- Zn2TiO4 (Imma, no. 74), negative charge carriers (e⁻): HSE06 with spin–orbit coupling maximum S²σ/τ at room temperature for abs(S) ≥ 100 μV/K 4.4 ×10¹⁰ W/(m K² s)
- La2ZnO4 (Pnma), holes: HSE06 with spin–orbit coupling largest ratio of power factor to scattering time at room temperature 11 ×10¹⁰ W/(m K² s), largest ratio of power factor to scattering time at 600 K 16 ×10¹⁰ W/(m K² s), largest ratio of power factor to scattering time at 900 K 17 ×10¹⁰ W/(m K² s)
- Mg14CdZnO16 (Pmmm, no. 47), hole-type charge carriers: r²SCAN with spin–orbit coupling largest ratio of power factor to scattering time at room temperature 7.0 ×10¹⁰ W/(m K² s), largest ratio of power factor to scattering time at 600 K 13 ×10¹⁰ W/(m K² s), largest ratio of power factor to scattering time at 900 K 19 ×10¹⁰ W/(m K² s)
- Cu2InGaTe4 (I-4, no. 82), negative charge carriers (e⁻): HSE06 with spin–orbit coupling maximum S²σ/τ at room temperature for abs(S) ≥ 100 μV/K 1.4 ×10¹⁰ W/(m K² s), maximum S²σ/τ at 600 K for abs(S) ≥ 100 μV/K 30 ×10¹⁰ W/(m K² s)
- SrBi2B4O10 (P-1, no. 2), negative charge carriers (e⁻): r²SCAN with spin–orbit coupling (remark: The electrons are so heavy that they may hop rather than move in bands, which the calculation assumes) largest ratio of power factor to scattering time at room temperature 3.9 ×10¹⁰ W/(m K² s), largest ratio of power factor to scattering time at 600 K 3.1 ×10¹⁰ W/(m K² s), largest ratio of power factor to scattering time at 900 K 2.9 ×10¹⁰ W/(m K² s)
- Tl2SiS3 (P-1), electrons: HSE06 with spin–orbit coupling largest ratio of power factor to scattering time at room temperature 16 ×10¹⁰ W/(m K² s), largest ratio of power factor to scattering time at 600 K 31 ×10¹⁰ W/(m K² s), largest ratio of power factor to scattering time at 900 K 41 ×10¹⁰ W/(m K² s)
- fluorite-type RaF2, hole-type charge carriers: r²SCAN with spin–orbit coupling (remark: The holes are so heavy that they may hop rather than move in bands, which the calculation assumes) largest ratio of power factor to scattering time at room temperature 24 ×10¹⁰ W/(m K² s), largest ratio of power factor to scattering time at 600 K 22 ×10¹⁰ W/(m K² s), largest ratio of power factor to scattering time at 900 K 19 ×10¹⁰ W/(m K² s)
- InTeSe3 (P21/m), holes: r²SCAN with spin–orbit coupling (remark: The undoped crystal's own electrons and holes change the coefficient by 10 μV/K or more up to 10²¹ per cm³ at 300 K, up to 10²¹ at 600 K and up to 10²¹ at 900 K, and the second set's often at heavier doping and lower temperature too. Those values hang on the overlap, and on giving electrons and holes the same relaxation time. r2SCAN can close a real gap. HSE06 gives these bands no gap) largest ratio of power factor to scattering time at room temperature 1.9 ×10¹⁰ W/(m K² s), largest ratio of power factor to scattering time at 600 K 5.8 ×10¹⁰ W/(m K² s), largest ratio of power factor to scattering time at 900 K 7.3 ×10¹⁰ W/(m K² s)
- MgS2 (Pa-3, no. 205), hole-type charge carriers: HSE06 with spin–orbit coupling largest ratio of power factor to scattering time at room temperature 22 ×10¹⁰ W/(m K² s), largest ratio of power factor to scattering time at 600 K 49 ×10¹⁰ W/(m K² s), largest ratio of power factor to scattering time at 900 K 72 ×10¹⁰ W/(m K² s)
- Ga4GeSb2Te (I-42m, no. 121), negative charge carriers (e⁻): r²SCAN with spin–orbit coupling (remark: The undoped crystal's own electrons and holes change the coefficient by 10 μV/K or more up to 10¹⁸ per cm³ at 600 K and up to 10¹⁹ at 900 K, and the second set's often at heavier doping and lower temperature too. Those values hang on the gap, and on giving electrons and holes the same relaxation time. r2SCAN usually makes a gap too narrow. HSE06 gives these bands a gap of 0.74 eV) largest ratio of power factor to scattering time at room temperature 6.8 ×10¹⁰ W/(m K² s), largest ratio of power factor to scattering time at 600 K 29 ×10¹⁰ W/(m K² s), largest ratio of power factor to scattering time at 900 K 62 ×10¹⁰ W/(m K² s)
- delafossite CuScO2 (R-3m, no. 166), hole-type charge carriers: r²SCAN with spin–orbit coupling largest ratio of power factor to scattering time at room temperature 51 ×10¹⁰ W/(m K² s), largest ratio of power factor to scattering time at 600 K 73 ×10¹⁰ W/(m K² s), largest ratio of power factor to scattering time at 900 K 82 ×10¹⁰ W/(m K² s)
- ordered BeSe0.5S0.5 (P-4m2, no. 115), negative charge carriers (e⁻): HSE06 with spin–orbit coupling maximum S²σ/τ at room temperature for abs(S) ≥ 100 μV/K 2.5 ×10¹⁰ W/(m K² s), maximum S²σ/τ at 600 K for abs(S) ≥ 100 μV/K 11 ×10¹⁰ W/(m K² s), maximum S²σ/τ at 900 K for abs(S) ≥ 100 μV/K 26 ×10¹⁰ W/(m K² s)